Simulation summary

According to GW (G0W0@r2SCAN), rutile SnO2 [P42/mnm] (+1.2% uniaxial strain along [001]) has a calculated energy band gap of 2.86 eV. In the lab, unstrained SnO2 (P42/mnm) shows a band gap of 3.54 eV.

At the N12 level, TiMo7 [P4/mmm] shows a calculated energy band gap of 0.00 eV.

At the HSE06 level, AgCaSb [P6₃mc] shows a calculated energy band gap of 0.59 eV.

At the M06 level, YCsSe₂ [P-3m1] shows a calculated energy band gap of 3.47 eV.

At the HSE06+D3(BJ) level, Sb2O3 [P21/c] (-3.6% biaxial strain in the (010) plane, other dimensions held) shows a calculated energy band gap of 3.14 eV. Experiment gives unstrained Sb2O3 (senarmontite, Fd-3m) a band gap of 4.2 eV.

At the r2SCAN level, GaIr [P6₃/mmc] shows a calculated energy band gap of 0.00 eV.

At the OFR2 level, SnAg₄Sb [P4/mmm] shows a calculated energy band gap of 0.00 eV.

According to LDA, Ge [P4₃2₁2] (+3% (001) biaxial strain, out-of-plane dimension fixed) (remark: doubtful: the gap is so narrow that the bands may be crossed or inverted) has a calculated energy band gap of 0.11 eV.

According to rVV10, PtHf₂Se₆ [R-3] has a calculated energy band gap of 0.64 eV.

At the M11 level, CdCaSrAsSb [Cmc2₁] (+2% strain along [100], no Poisson relaxation) shows a calculated energy band gap of 5.23 eV.

At the HSE06 level, ZnMg₃Si₂S₈ [R-3m] shows a calculated energy band gap of 1.91 eV.

At the HSE06 level, Ti₄W₂C₅Si [P3m1] (cell parameters taken from W₂Mo₄C₅Si) shows a calculated energy band gap of 0.00 eV.